compound	space group	system	theory	remark	result
Nb2Se	P4/nmm	-2% equibiaxial strain in (001)	GFN1-xTB (tight binding)	doubtful: it relaxed to a cell whose proportions differ from the given one's by over 8%	electronic DOS in a window of about ±0.2 eV centered on the Fermi energy 1.173 states/eV per atom; E(ε) − E(0) 5.885 meV atom⁻¹; average in-plane stress (σxx + σyy)/2 (tensile > 0) -2.878 GPa
TaTi3C2Ge2	Pmm2	-	r2SCAN	-	electronic DOS in a window of about ±0.2 eV centered on the Fermi energy 0.528 states/eV per atom
LiMgLa2Ru2Si4	C222	-	HSEsol	-	electronic DOS in a window of about ±0.2 eV centered on the Fermi energy 0.537 states/eV per atom
Ta5Fe4Co	P4/mmm	-	LDA	-	electronic DOS in a window of about ±0.2 eV centered on the Fermi energy 0.947 states/eV per atom; spin polarisation in the vicinity of the Fermi level 34.90 %; largest atomic spin magnetic moment 1.045 μB